PET-MAD-S 1.6+D3(BJ) (machine-learned potential) predicts that a neutral missing tungsten atom (V_W) (site 3 of 3) in Mo1 S1 Se7 W3 (P3m1, #156) (36-atom host supercell, chemical potentials taken from the elemental phases) has a defect formation energy of 4.53 eV.